## AgBa6N (space group R-3, No. 148), neutral C interstitial, 32-atom host supercell, chemical potentials taken from the elemental phases
HSE06 hybrid DFT results
remark: doubtful: it includes the strain energy of another functional's geometry
defect formation enthalpy ΔHf: -0.05 eV

## Hf7TiC8 (space group P4/mmm), P substituting for C (site 1 of 4), 1 in 16
HSE06 hybrid DFT results
substitutional energy: 0.54 eV